Computed values

Compound & System & Method & Remark & Result \\
\hline
CH$_{3}$C(CH$_{2}$)CH$_{3}$ adsorbed on a silicon-terminated Mo$_{3}$Si(110) slab precovered with 14.8 nitrogen atoms per nm² & 1.35 nm² cell & rev-vdW-DF2 & the surface itself rearranges; the layer rearranges into a lower form than its reference; the layer has a lower arrangement that the search missed; may include a further rebuilding of the surface & minimum adsorbate–surface C–Si distance 2.21 Å; longest C–C bond in the adsorbed species 1.49 Å \\
CH$_{3}$ on silicon-terminated tetragonal WSi$_{2}$(112) with a pre-existing N(CH$_{3}$)$_{2}$ coverage of 4.0 per nm² & 1.24 nm² cell & rev-vdW-DF2 & - & minimum adsorbate–surface C–Si distance 1.91 Å; C-H bond length of the adsorbed species 1.10 Å \\